Computed values

Compound	Space group	System	Theory	Remark	Result
BaGa2	Fd-3m	-	r²SCAN	-	electronic DOS in a window of about ±0.2 eV centered on the Fermi energy 0.542 states/eV per atom; direction-averaged ω_p 5.440 eV; (ρλ)_avg over directions 12.71 10⁻¹⁶ Ω m²
BaSr2Cu	No. 99	-	HSE	doubtful: it includes the strain energy of another functional's geometry	formation energy per atom 0.04 eV atom⁻¹
Rb2CaPbO4	No. 10	-	LDA	doubtful	relative permittivity ε_r (electronic contribution, averaged over directions) 4.371; isotropically averaged refractive index n(λ → ∞) 2.091
Pt3TeS5	No. 8	uniaxial strain ε = +1.5% along [010]	BEEF-vdW	doubtful: it relaxed to a cell whose proportions differ from the given one's by over 8%	strain energy per atom 1.834 meV per atom; uniaxial tensile stress (negative in compression) 1.742 GPa
Sr2Ni2Ru2Si3Ge	No. 5	+1.5% (001) biaxial strain	HSE	-	average volume per atom 18.0 Å^3/atom
Li2V2Se5S	P1	-	r²SCAN	doubtful	electron effective mass m* 1.62 mₑ
InAlSe2	No. 160	-	LDA	-	average volume per atom 21.8 Å^3/atom
CsKTl2Pb2	P4mm	-	r²SCAN	-	elastic stiffness coefficient c44 4.32 GPa; Hill-averaged Poisson ratio 0.293; v_L (polycrystal) 1.802 km s⁻¹; polycrystalline transverse sound velocity 0.976 km s⁻¹; Θ_D (elastic) 94.75 K